| compound | space group | system | method | remark | result |
|---|---|---|---|---|---|
| Zn₈Pt₂Mn(0 1 0) slab | Immm | 10.5 Å slab | hybrid DFT (HSE06) | not the ground state | net moment 0.39 μB per atom |
| Hf5Si3 | P63/mcm | - | DFT (r2SCAN) | - | density of states within about 0.4 eV of the Fermi level 0.443 states/eV per atom |
| Ti₂PBi(11-20) slab | P6₃/mmc | 7.3 Å slab | DFT (PBEsol) | - | theoretical band gap 0.00 eV |
| Al5P3AsSb | R3m | - | MACE-MPA-0 (machine-learned potential) | - | lowest optical phonon at the zone centre (negative if imaginary) 50.80 cm⁻¹ |
| Mn4Co4SiGe3 | Pm | - | DFT (PBEsol) | - | energy of formation -0.28 eV per atom |
| In₆Rh₅(0 0 1) slab | Immm | 20.3 Å slab | HSEsol | - | theoretical band gap 0.00 eV |
| V₂CaO₅ | P2₁/m | - | LDA+U | - | theoretical widest gap near the Fermi level 1.735 eV; theoretical gap between filled and empty levels 1.735 eV |
| CdTlSbCl₆ | P312 | - | TASK | - | hole mass (harmonic mean over directions) 1.840 m_e |
| MoTa | P4mm | - | PET-MAD-S 1.6 (machine-learned potential) | - | energy of formation -0.16 eV per atom |
| PtZr₂Mg(1 1 0) slab | P4mm | 4.7 Å slab | r²SCAN+SOC | - | density of states within about 0.2 eV of the Fermi level 0.986 states/eV per atom |
| monoclinic IrBaO₃ | C2/m | - | vdW-DF-cx | - | density of states within about 0.4 eV of the Fermi level 0.502 states/eV per atom; spin polarisation near the Fermi level -8.74 %; largest spin moment on one atom 0.466 μB |
| Rh₃Ti | Pm-3m | Ge_Ti center, substitution level 1/8 | DFT (r2SCAN) | - | lattice constant a 3.819 Å; mean distance from the doped site to its 12 nearest neighbours 2.698 Å; change in volume per atom -0.105 % |
| SmCoSb2 | P4/nmm | - | BEEF-vdW | doubtful | density of states within about 0.4 eV of the Fermi level 1.845 states/eV per atom; spin polarisation near the Fermi level 68.19 %; largest spin moment on one atom 5.421 μB |
| CaPdCuGa2 | I-4m2 | - | DFT (r2SCAN) | - | theoretical band gap 0.00 eV |
| Al₃GaN₃P | Amm2 | N_P⁰ center, 64-atom supercell | CAM-B3LYP | - | theoretical widest gap near the Fermi level 3.429 eV; theoretical gap between filled and empty levels 3.429 eV |
| HgCd₅Mg₂Te₈ | Cm | Hg_Te⁰ center (site 1 of 6), 32-atom supercell | revTPSS | doubtful: the k-points may have missed a band edge, or a crossing of bands | theoretical gap between filled and empty levels 0.132 eV |
| AlB₂P₂As | I-4m2 | - | MVS | - | hole mass (harmonic mean over directions) 0.289 m_e |
| Pt₃Ni₃Co₁₀ | Imm2 | - | DFT (r2SCAN) | - | energy of formation -0.06 eV per atom |
| Al₂Hf₈C₃N₃ | P-3m1 | O_N center (site 2 of 2), substitution level 1/9 | DFT (r2SCAN) | - | substitution energy -0.69 eV |
| Hf₂CSe(11-20) slab | P6₃/mmc | 6.8 Å slab | rev-vdW-DF2 | doubtful: it includes the strain energy of another functional's geometry | surface energy 2.41 J/m² |
| Cu₅P₂(0 1 0) slab | Ibam | 11.1 Å slab | r²SCAN+D3(BJ)-ATM | - | surface energy 1.18 J/m² |
| IrLi₂Si₃ | P6₃/mmc | - | hybrid DFT (HSE06) | - | density of states within about 0.4 eV of the Fermi level 0.212 states/eV per atom |
| WNb₄Si₃(1 0 1) slab | I4/mcm | 11.2 Å slab | SCAN+rVV10 | - | work function 4.12 eV |
| BiNiSe | P2₁3 | - | PBEsol+DMFT | - | largest lasting moment of a d shell in the paramagnet 0.125 μB; largest instantaneous moment of a d shell 1.005 μB; mass enhancement of the quasiparticles 1.356 |